First-principles data

- monoclinic Nb2W8Mo (C2/m, No. 12), (100) surface plane, d_slab = 15.6 Å: PBEsol workfunction 3.94 eV